Calculated properties

Calculations on the reaction SiBr2N(CH3)2* → SiBrN(CH3)2* + Br* on Si/Ti-terminated C54-TiSi2(131) (axes a < b < c) with harmonic transition-state theory on r²SCAN+rVV10//rev-vdW-DF2 (remark: the same calculation in rev-vdW-DF2 missed its lab check on barriers; a bond is so stretched that an adsorbate may be little more than its pieces; the path may not begin at the reactant's pose) yield a log10(kf/s⁻¹) at 200 °C of 11.0, a log10(kf/s⁻¹) at 300 °C of 11.0 and a log10(kf/s⁻¹) at 400 °C of 11.0.
With harmonic transition-state theory on optB88-vdW//rev-vdW-DF2, we obtain for the reaction CH3OH* → CH2OH* + H* on Ir(111) precovered with 1.9 (Cp) per nm² (1.61 nm² cell) (remark: the same calculation in rev-vdW-DF2 missed its lab check on clean surfaces' barriers; the layer has a lower arrangement that the search missed) a log10(kf/s⁻¹) at 200 °C of 3.7, a log10(kf/s⁻¹) at 300 °C of 5.1, a log10(kf/s⁻¹) at 400 °C of 6.1 and a log10 of the reverse rate constant in s⁻¹ at 300 °C, per site at unit coverages of 4.9.
Calculations on the reaction Co(acac)3* → Co(CH3C(O)CHC(CH2)O)(acac)2* + H* on Si-terminated CoSi2(111) precovered with 6.1 Co per nm² (1.49 nm² cell, acac: acetylacetonate) with harmonic transition-state theory on rev-vdW-DF2 (remark: this method missed its lab check on clean surfaces' barriers; the barrier may be too high, as the path starts above the reactants' lowest state; may be too fast, as any rise to the separated fragments isn't counted) yield a log10(kf/s⁻¹) at 200 °C of 7.4, a log10(kf/s⁻¹) at 300 °C of 8.4, a log10(kf/s⁻¹) at 400 °C of 9.0 and a reactive sticking coefficient at 300 °C (log10) of 0.0.
Calculations on bond scission in CCHCHCHC* yielding CCHCCHC* + H* on Si-terminated TiSi(210) (axes chosen so that b < c < a) with harmonic transition-state theory on optB88-vdW//rev-vdW-DF2 (remark: the same calculation in rev-vdW-DF2 missed its lab check on barriers) yield a log10(kf/s⁻¹) at 200 °C of 1.7, a log10(kf/s⁻¹) at 300 °C of 3.7, a log10(kf/s⁻¹) at 400 °C of 5.1 and a log10 of the reverse rate constant in s⁻¹ at 300 °C, per site at unit coverages of 5.9.
With harmonic transition-state theory on optB88-vdW//rev-vdW-DF2, we obtain for hydrogen loss from adsorbed CH3CHCH2N(CH3)CH3 (CH3CHCH2N(CH3)CH3* → CH3N(CH3)CH2CHCH2* + H*) on the Ni/Si-terminated NiSi(010) slab with bulk axes b < a < c (remark: the same calculation in rev-vdW-DF2 missed its lab check on barriers) a log10(kf/s⁻¹) at 200 °C of -2.6, a log10(kf/s⁻¹) at 300 °C of 0.1, a log10(kf/s⁻¹) at 400 °C of 2.0 and a log10 of the reverse rate constant in s⁻¹ at 300 °C, per site at unit coverages of -3.0.
With harmonic transition-state theory on optB88-vdW//rev-vdW-DF2, we obtain for the reaction Zr(CH3)* → Zr* + CH3* on Al-terminated D023-ZrAl3(110) (remark: the same calculation in rev-vdW-DF2 missed its lab check on barriers; the saddle has no imaginary mode on a rigid slab) a log10(kf/s⁻¹) at 200 °C of 1.2, a log10(kf/s⁻¹) at 300 °C of 2.9, a log10(kf/s⁻¹) at 400 °C of 4.0 and a log10 of the reverse rate constant in s⁻¹ at 300 °C, per site at unit coverages of 7.4.
Calculations on the dissociation of adsorbed CH2CHCH2 into adsorbed CH2CHCH and adsorbed H on the Si-terminated (011) surface of MnP-type RhSi (b < a < c setting) precovered with 6.3 Cl per nm² (1.58 nm² surface supercell) with harmonic transition-state theory on r²SCAN+rVV10//rev-vdW-DF2 (remark: the same calculation in rev-vdW-DF2 missed its lab check on clean surfaces' barriers; the barrier may be too low, as DFT didn't follow the whole path) yield a log10(kf/s⁻¹) at 200 °C of 4.1, a log10(kf/s⁻¹) at 300 °C of 5.7, a log10(kf/s⁻¹) at 400 °C of 6.9 and a log10 of the reverse rate constant in s⁻¹ at 300 °C, per site at unit coverages of 2.2.
With harmonic transition-state theory on RPBE//rev-vdW-DF2, we obtain for the surface reaction H2(ad) → 2 H(ad) on Ru(10-15) with coadsorbed acetylacetonate (acac) at 2.4 nm⁻² (1.69 nm² cell, acac: acetylacetonate) (remark: it may split as it lands) a log10(kf/s⁻¹) at 200 °C of 13.0, a log10(kf/s⁻¹) at 300 °C of 13.1 and a log10(kf/s⁻¹) at 400 °C of 13.1.
With harmonic transition-state theory on optB88-vdW//rev-vdW-DF2, we obtain for I transfer to the surface (SiI3OCH3* → SiI2OCH3* + I*) on the Si-terminated NbSi2(10-12) slab with a preadsorbed O layer of 11.7 atoms nm⁻² (1.53 nm² surface supercell) (remark: the same calculation in rev-vdW-DF2 missed its lab check on clean surfaces' barriers; the surface itself rearranges; the layer has a lower arrangement that the search missed; the layer rearranges into a higher form than its reference, and a lower one may exist; may include a further rebuilding of the surface) a log10(kf/s⁻¹) at 200 °C of 7.3, a log10(kf/s⁻¹) at 300 °C of 8.2 and a log10(kf/s⁻¹) at 400 °C of 8.9.
Calculations on *Al(CH2CHCH2)(C2H5)2 → *Al(CH2CHCH2)(C2H5) + *C2H5 on the Al-terminated (10-11) facet of Ni2Al3 with harmonic transition-state theory on rev-vdW-DF2 (remark: this method missed its lab check on barriers; the barrier may be too low, as DFT didn't follow the whole path) yield a log10(kf/s⁻¹) at 200 °C of 9.6, a log10(kf/s⁻¹) at 300 °C of 10.0, a log10(kf/s⁻¹) at 400 °C of 10.3, a log10 of the reverse rate constant in s⁻¹ at 300 °C, per site at unit coverages of 5.0 and a reactive sticking coefficient at 300 °C (log10) of 0.0.
Calculations on CC(O)CHC(O)O(a) → OC(O)CHCO(a) + C(a) on the rhodium (100) surface with harmonic transition-state theory on RPBE//rev-vdW-DF2 yield a log10(kf/s⁻¹) at 200 °C of 3.2, a log10(kf/s⁻¹) at 300 °C of 5.0, a log10(kf/s⁻¹) at 400 °C of 6.3 and a log10 of the reverse rate constant in s⁻¹ at 300 °C, per site at unit coverages of -0.2.
Calculations on the reaction Ni(CH2CHCH2)(Cp)* → Ni(CH2CCH2)(Cp)* + H* on Ni-terminated δ-Ni2Si(100) (axes b < a < c) precovered with 4.8 I per nm² (1.05 nm² cell) with harmonic transition-state theory on RPBE//rev-vdW-DF2 (remark: the barrier may be too high, as the path starts above the reactants' lowest state; the layer rearranges into a higher form than its reference, and a lower one may exist; a lower path may have been missed; may be too fast, as any rise to the separated fragments isn't counted; the reactant is unbound in this method, so this means little) yield a log10(kf/s⁻¹) at 200 °C of 0.2, a log10(kf/s⁻¹) at 300 °C of 2.5 and a log10(kf/s⁻¹) at 400 °C of 4.1.
With harmonic transition-state theory on RPBE//rev-vdW-DF2, we obtain for MoCl5* → MoCl4* + Cl* on Mo(321) precovered with 5.4 Si/nm² (1.11 nm² surface supercell) (remark: an adsorbed state may be short-lived; it may split as it lands; may be too fast, as any rise to the separated fragments isn't counted) a log10(kf/s⁻¹) at 200 °C of 11.7, a log10(kf/s⁻¹) at 300 °C of 11.8 and a log10(kf/s⁻¹) at 400 °C of 11.9.
With harmonic transition-state theory on RPBE//rev-vdW-DF2, we obtain for the elementary step MoCl3* → MoCl2* + Cl* on the Si-terminated (110) surface of Mo3Si at a preadsorbed Si coverage of 17.7 nm⁻² (1.35 nm² surface supercell) (remark: the surface itself rearranges; an adsorbed state may be short-lived; the search may have missed a lower arrangement of the layer) a log10(kf/s⁻¹) at 200 °C of 12.0, a log10(kf/s⁻¹) at 300 °C of 12.1, a log10(kf/s⁻¹) at 400 °C of 12.1 and a log10 of the reverse rate constant in s⁻¹ at 300 °C, per site at unit coverages of 5.6.
With harmonic transition-state theory on r²SCAN+rVV10//rev-vdW-DF2, we obtain for the reaction Ir(Me-amd)(CO)* → Ir(Me-amd)* + CO* on Si-terminated IrSi(011) (axes b < a < c) precovered with 15.3 Si per nm² (1.57 nm² cell, Me-amd: N,N'-dimethylacetamidinate) (remark: the same calculation in rev-vdW-DF2 missed its lab check on clean surfaces' barriers; the surface itself rearranges; the layer is metastable) a log10(kf/s⁻¹) at 200 °C of 3.1, a log10(kf/s⁻¹) at 300 °C of 5.0 and a log10(kf/s⁻¹) at 400 °C of 6.3.
Calculations on the reaction AlCl3* → AlCl2* + Cl* on Al/Sc-terminated Al3Sc(111) precovered with 2.5 Me-amd per nm² (2.03 nm² cell, Me-amd: N,N'-dimethylacetamidinate) with harmonic transition-state theory on r²SCAN+rVV10//rev-vdW-DF2 (remark: the same calculation in rev-vdW-DF2 missed its lab check on clean surfaces' barriers; the layer rearranges into a higher form than its reference, and a lower one may exist; the saddle has no imaginary mode on a rigid slab; may be too fast, as any rise to the separated fragments isn't counted) yield a log10(kf/s⁻¹) at 200 °C of 6.0, a log10(kf/s⁻¹) at 300 °C of 7.2 and a log10(kf/s⁻¹) at 400 °C of 8.1.
With harmonic transition-state theory on RPBE//rev-vdW-DF2, we obtain for the reaction Al(C2H5)2(hfac)* → Al(C2H5)(hfac)* + C2H5* on Al/Cu-terminated θ-CuAl2(101) (hfac: hexafluoroacetylacetonate) (remark: an earlier saddle may be higher; further bonds break past the saddle; the reactant is unbound in this method, so this means little) a log10(kf/s⁻¹) at 200 °C of 11.1, a log10(kf/s⁻¹) at 300 °C of 11.5 and a log10(kf/s⁻¹) at 400 °C of 11.8.
With harmonic transition-state theory on r²SCAN+rVV10//rev-vdW-DF2, we obtain for the reaction AlH3(N(CH3)3)* → AlH2(N(CH3)3)* + H* on Al/Ni-terminated NiAl(110) precovered with 2.1 PF3 per nm² (0.94 nm² surface supercell) (remark: the same calculation in rev-vdW-DF2 missed its lab check on clean surfaces' barriers; may be too fast, as any rise to the separated fragments isn't counted) a log10(kf/s⁻¹) at 200 °C of 12.7, a log10(kf/s⁻¹) at 300 °C of 12.7, a log10(kf/s⁻¹) at 400 °C of 12.7 and a log10 γ (reaction probability per gas-phase collision with the surface, no blocking by the layer, 300 °C) of 0.0.
Calculations on the surface step IrCl(CO)3* + H* → Ir(CO)3* + HCl* on the Al/Ir-terminated IrAl(110) surface at a preadsorbed H coverage of 7.8 nm⁻² (1.02 nm² surface supercell) with harmonic transition-state theory on RPBE//rev-vdW-DF2 (remark: a bond is so stretched that an adsorbate may be little more than its pieces; an adsorbed state may be short-lived; the layer rearranges into a higher form than its reference, and a lower one may exist; may be too fast, as any rise to the separated fragments isn't counted) yield a log10 of the forward rate coefficient in s⁻¹ per surface site at 200 °C, for unit coverages of the reactants of 1.0, a log10 of the forward rate coefficient in s⁻¹ per surface site at 300 °C, for unit coverages of the reactants of 3.1 and a log10 of the forward rate coefficient in s⁻¹ per surface site at 400 °C, for unit coverages of the reactants of 4.5.
Calculations on the reaction Cu(CH3C(O)CHC(CH2)O)(P(CH3)3)* → Cu(P(CH3)3)* + CH3C(O)CHC(CH2)O* on Al/Cu-terminated η2-CuAl(001) (axes b < c < a) with harmonic transition-state theory on rev-vdW-DF2 (remark: this method missed its lab check on barriers; a bond is so stretched that an adsorbate may be little more than its pieces) yield a log10(kf/s⁻¹) at 200 °C of 10.8, a log10(kf/s⁻¹) at 300 °C of 11.1 and a log10(kf/s⁻¹) at 400 °C of 11.3.
Calculations on the reaction MoI2* → MoI* + I* on Si-terminated Mo5Si3(110) with harmonic transition-state theory on optB88-vdW//rev-vdW-DF2 (remark: the same calculation in rev-vdW-DF2 missed its lab check on barriers; the barrier may be too low, as DFT didn't follow the whole path) yield a log10(kf/s⁻¹) at 200 °C of -2.9, a log10(kf/s⁻¹) at 300 °C of -0.2, a log10(kf/s⁻¹) at 400 °C of 1.8 and a log10 of the reverse rate constant in s⁻¹ at 300 °C, per site at unit coverages of 4.6.
With harmonic transition-state theory on rev-vdW-DF2, we obtain for the reaction H2* → 2 H* on Al-terminated Al3Ta(110) precovered with 2.9 I per nm² (1.4 nm² cell) (remark: this method missed its lab check on clean surfaces' barriers; the saddle is mainly another motion than the bond's breaking) a log10(kf/s⁻¹) at 200 °C of 3.1, a log10(kf/s⁻¹) at 300 °C of 4.4, a log10(kf/s⁻¹) at 400 °C of 5.3, a log10 of the reverse rate constant in s⁻¹ at 300 °C, per site at unit coverages of 1.3 and a log10 γ (reaction probability per gas-phase collision with the surface, no blocking by the layer, 300 °C) of -7.3.
Calculations on the elementary step CH2CHCHO* + * → CH2CHCO* + H* on Ni(111) with harmonic transition-state theory on rev-vdW-DF2 (remark: this method missed its lab check on barriers) yield a log10(kf/s⁻¹) at 200 °C of 9.4, a log10(kf/s⁻¹) at 300 °C of 10.1, a log10(kf/s⁻¹) at 400 °C of 10.6, a log10 of the reverse rate constant in s⁻¹ at 300 °C, per site at unit coverages of 8.5 and a reactive sticking coefficient at 300 °C (log10) of 0.0.
With harmonic transition-state theory on RPBE//rev-vdW-DF2, we obtain for the elementary step SiH3N(CH3)2* → SiH2N(CH3)2* + H* on tetragonal MoSi2(112) (Si termination) with (CH3)3CN pre-adsorbed at 2.4 per nm² (1.65 nm² surface supercell) (remark: may be too fast, as any rise to the separated fragments isn't counted; the reactant is unbound in this method, so this means little) a log10(kf/s⁻¹) at 200 °C of -8.9, a log10(kf/s⁻¹) at 300 °C of -5.5 and a log10(kf/s⁻¹) at 400 °C of -3.1.
With harmonic transition-state theory on optB88-vdW//rev-vdW-DF2, we obtain for the surface reaction Hf(NH3)F_ads → Hf(NH3)_ads + F_ads on HfN(100), Hf/N termination (remark: the same calculation in rev-vdW-DF2 missed its lab check on barriers) a log10(kf/s⁻¹) at 200 °C of 1.0, a log10(kf/s⁻¹) at 300 °C of 2.9, a log10(kf/s⁻¹) at 400 °C of 4.2 and a log10 of the reverse rate constant in s⁻¹ at 300 °C, per site at unit coverages of 7.5.
Calculations on the reaction Ti(CH2)Cl3* → TiCl3* + CH2* on Si/Ti-terminated Ti5Si3(0001) with harmonic transition-state theory on RPBE//rev-vdW-DF2 (remark: the program warned about an electronic state) yield a log10(kf/s⁻¹) at 200 °C of 13.0, a log10(kf/s⁻¹) at 300 °C of 13.1, a log10(kf/s⁻¹) at 400 °C of 13.1 and a log10 of the reverse rate constant in s⁻¹ at 300 °C, per site at unit coverages of 0.1.
Calculations on hydrogen transfer to the surface (Si2H6* → SiH3SiH2* + H*) on tetragonal WSi2(112) with Si termination and an initial Si adatom density of 14.5 nm⁻² (1.24 nm² surface supercell) with harmonic transition-state theory on rev-vdW-DF2 (remark: this method missed its lab check on clean surfaces' barriers; the surface itself rearranges; the layer rearranges into a lower form than its reference; an adsorbed state may be short-lived; the search may have missed a lower arrangement of the layer) yield a log10(kf/s⁻¹) at 200 °C of 8.2, a log10(kf/s⁻¹) at 300 °C of 8.8 and a log10(kf/s⁻¹) at 400 °C of 9.2.
Calculations on the reaction SiCl4* → SiCl3* + Cl* on Si-terminated PtSi(011) (axes b < a < c) precovered with 3.8 CH3 per nm² (1.58 nm² surface supercell) with harmonic transition-state theory on RPBE//rev-vdW-DF2 (remark: the saddle is mainly another motion than the bond's breaking; may be too fast, as any rise to the separated fragments isn't counted; the reactant is unbound in this method, so this means little) yield a log10(kf/s⁻¹) at 200 °C of 3.9, a log10(kf/s⁻¹) at 300 °C of 5.3 and a log10(kf/s⁻¹) at 400 °C of 6.3.
With harmonic transition-state theory on rev-vdW-DF2, we obtain for the reaction SiH3F* → SiH2F* + H* on Si-terminated ZrSi2(021) (axes c < a < b) (remark: this method missed its lab check on barriers; the barrier may be too low, as DFT didn't follow the whole path) a log10(kf/s⁻¹) at 200 °C of 10.3, a log10(kf/s⁻¹) at 300 °C of 10.7, a log10(kf/s⁻¹) at 400 °C of 11.0, a log10 of the reverse rate constant in s⁻¹ at 300 °C, per site at unit coverages of 1.2 and a reactive sticking coefficient at 300 °C (log10) of -1.0.